Computed values

amorphous SiO2 with 4.1 OH/nm², reaction O-[C5H15N2Si]* + HfCl4 → O-HfCl3* + [C5H15N2Si]Cl at a full inhibitor layer of tris(dimethylamino)(methyl)silane (bound by SiMe(NMe2)3 + H* → SiC5H15N2* + C2H7N; 1.4 per nm²), 1.45 nm² supercell, gas pressure 10 Pa / transition-state theory on HSE06-D3(BJ)//r2SCAN+rVV10 (remark: not checked against measurements; an unconfirmed saddle; one patch of a glass that a learned potential made; other bonds change too; the slab has a lower form; with estimated vibrations) / log10 of the net rate per site in s⁻¹, ignoring competing reactions (150 °C) -9.2 / log10 of the net rate per site in s⁻¹, ignoring competing reactions (250 °C) -7.5 / log10 of the net rate per site in s⁻¹, ignoring competing reactions (350 °C) -6.3
amorphous Si3N4 with 4.3 NH2 and 4.3 NH per nm², reaction Mo(CO)6 → Mo(CO)5* + CO at a full inhibitor layer of trichloro(propyl)silane (bound by Si(nPr)Cl3 + H* → SiC3H7Cl2* + HCl; 2.6 per nm²), less one molecule per cell,, 1.16 nm² cell, gas at 10 Pa / transition-state theory on r2SCAN+rVV10 (remark: not checked against measurements; its edge-sharing tetrahedra may be unusually reactive; one patch of a glass that a learned potential made; the slab has a lower form; with estimated vibrations) / log10 of the net rate per site in s⁻¹, ignoring competing reactions (150 °C) -17.2 / log10 of the net rate per site in s⁻¹, ignoring competing reactions (250 °C) -13.9 / log10 of the net rate per site in s⁻¹, ignoring competing reactions (350 °C) -11.7